Computed values

Calculations on Ce5Si3 (I4/mcm) with r2SCAN meta-GGA yield a compression modulus of 60 GPa.
With r²SCAN+U+rVV10, we obtain for MoBr2Cl3 (P-1, triclinic) a compression modulus of 14 GPa.
Calculations on Zr3O (R-3c, rhombohedral) with GGA-PBEsol yield a compression modulus of 143 GPa.
With r2SCAN meta-GGA, we obtain for Nb7Ba8O24 (P-3m1, trigonal) a compression modulus of 141 GPa.
Calculations on MgPt2Sn2 (Pmmn) with r²SCAN+rVV10 yield a compression modulus of 122 GPa.
With r2SCAN meta-GGA, we obtain for CoCaC (P2_1/c, monoclinic) a compression modulus of 109 GPa.
With r2SCAN meta-GGA, we obtain for ordered Ba0.25Sr0.75O (Cmmm, orthorhombic) a compression modulus of 88 GPa.
Calculations on TiGeO4 (Cmmm, orthorhombic) with r²SCAN+U+rVV10 yield a compression modulus of 248 GPa.